Simulation summary

PBEsol gives NbTaN2 [P-6m2, No. 187] ((0001) plane strained biaxially by -1.5%) (remark: doubtful) a density of electronic states g(E) within roughly 0.4 eV on either side of the Fermi level of 0.178 states/eV per atom.